At the LDA level, Sn4C3Ge (space group P3m1) (+1.5% uniaxial strain along [0001]) shows a DOS within ~0.2 eV of E_F of 0.268 states/eV per atom.

At the GGA-PBEsol level, TaNbVN3 (space group P-6) (+3% biaxial strain in the (11-20) plane) shows a DOS within ~0.2 eV of E_F of 0.216 states/eV per atom, an E_strained − E_unstrained of 32.13 meV/atom and an avg. in-plane stress (+ = tension) of 15.75 GPa.

According to GGA-PBE, an atomically thin sheet of Re2VS4Se2 (+4% biaxial strain in its plane) has a DOS within ~0.2 eV of E_F of 0.312 states/eV per atom.

At the RPBE level, MoCoZn2 (space group P4/mmm) (+2.25% shear strain between [001] and [110]) shows a DOS within ~0.2 eV of E_F of 1.006 states/eV per atom, a Fermi velocity averaged over the Fermi surface of 2.654 10⁵ m/s, an electron spin polarization in an energy window around E_F of -51.15 % and a highest spin moment of any atom of 1.552 Bohr magnetons.

At the GGA-PBE level, La2HgPbSi2 (space group No. 44) (+1.5% uniaxial strain along [100], other dimensions held) shows a DOS within ~0.2 eV of E_F of 0.373 states/eV per atom.

At the WC level, TaNbCN (space group No. 160) (+4.5% shear strain between [1-100] and [0001]) shows a DOS within ~0.2 eV of E_F of 0.296 states/eV per atom and a Fermi velocity averaged over the Fermi surface of 7.550 10⁵ m/s.

According to revPBE, YNbSi2 (space group Pmc21) has a DOS within ~0.2 eV of E_F of 0.286 states/eV per atom.

At the optB86b-vdW level, Ni3Sn2Bi2 (space group No. 8) (+2% uniaxial strain along [100]) shows a DOS within ~0.2 eV of E_F of 0.527 states/eV per atom.

At the GGA-PBEsol level, IrCu (space group P-6m2) (+0.75% biaxial strain in the (0001) plane) shows a DOS within ~0.2 eV of E_F of 1.215 states/eV per atom, a Fermi velocity averaged over the Fermi surface of 2.916 10⁵ m/s, an E_strained − E_unstrained of 2.559 meV/atom and an avg. in-plane stress (+ = tension) of 4.086 GPa.

According to GGA-PBEsol, Pt2SiGe (space group Pmc21) (+1.5% uniaxial strain along [100], other dimensions held) has a DOS within ~0.2 eV of E_F of 0.236 states/eV per atom.

At the r²SCAN level, TiTaVSi6 (space group No. 3) (+2% biaxial strain in the (100) plane) shows a DOS within ~0.2 eV of E_F of 0.297 states/eV per atom and an avg. in-plane stress (+ = tension) of 8.533 GPa.

According to GGA-PBE, ZrW4C5 (space group No. 187) (on the lattice of NbW4C5) has a DOS within ~0.2 eV of E_F of 0.335 states/eV per atom.

At the LDA (VWN) level, TiMoS3Se (space group P3m1) (remark: doubtful) shows a DOS within ~0.2 eV of E_F of 0.215 states/eV per atom.

According to SCAN, rocksalt ZnTe (space group No. 225) has a DOS within ~0.2 eV of E_F of 0.455 states/eV per atom and a Fermi velocity averaged over the Fermi surface of 6.687 10⁵ m/s.

At the LDA (VWN) level, TiNbS3Se (space group No. 156) shows a DOS within ~0.2 eV of E_F of 0.516 states/eV per atom.

At the LDA level, AuCuSn2 (space group No. 164) (-0.75% uniaxial strain along [1-100]) (remark: doubtful: the k-mesh, or the interpolation on it, may be too coarse) shows a DOS within ~0.2 eV of E_F of 0.343 states/eV per atom and a Fermi velocity averaged over the Fermi surface of 10.95 10⁵ m/s.

At the LDA level, Fe2CoMnB2 (space group No. 42) shows a DOS within ~0.2 eV of E_F of 0.985 states/eV per atom, an electron spin polarization in an energy window around E_F of 33.96 % and a highest spin moment of any atom of 1.353 Bohr magnetons.

According to GGA-PBE, ZrTi2MoN4 (space group R3m) (at 1.5 GPa) has a DOS within ~0.2 eV of E_F of 0.461 states/eV per atom.

According to rev-vdW-DF2, MgFeSn2H6 (space group Amm2) has a DOS within ~0.2 eV of E_F of 0.284 states/eV per atom, an electron spin polarization in an energy window around E_F of -25.71 % and a highest spin moment of any atom of 1.429 Bohr magnetons.

According to revPBE, cubic Ti3Sb has a DOS within ~0.2 eV of E_F of 1.707 states/eV per atom.

At the TPSS level, BaSrNb2O6 (space group No. 123) shows a DOS within ~0.2 eV of E_F of 0.255 states/eV per atom.

At the GGA-PBE level, bcc Si (space group Im-3m) shows a DOS within ~0.2 eV of E_F of 0.461 states/eV per atom, a Fermi velocity averaged over the Fermi surface of 17.81 10⁵ m/s and a relative energy vs. the Pm-3m polymorph of 179.7 meV/atom.

At the r²SCAN level, Mo2NbN3 (space group No. 174) (-1.5% uniaxial strain along [0001]) shows a DOS within ~0.2 eV of E_F of 0.760 states/eV per atom, an E_strained − E_unstrained of 3.538 meV/atom and a tension-positive uniaxial stress of -6.879 GPa.

According to GGA-PBEsol, AlSnTe2 (space group No. 123) has a DOS within ~0.2 eV of E_F of 0.420 states/eV per atom and a Fermi velocity averaged over the Fermi surface of 6.016 10⁵ m/s.